First-principles data

Q: What does HSE give for the (010) surface plane of monoclinic Cu2SbTe3 (Cc) (7.3 Å film)?
A: The theoretical bandgap energy is 0.00 eV.

Q: What does GGA-PBEsol give for tetragonal Co8Al3B (P422)?
A: The density of states N(E) averaged over approximately EF ± 0.4 eV is 1.142 states/eV per atom, the spin polarization near the Fermi level is -56.70 %, the highest spin magnetic moment among all atomic sites is 1.082 μB and the ΔE_mix vs. I4/mcm Co2B and I4/mcm Co2Al is 40.45 meV/atom.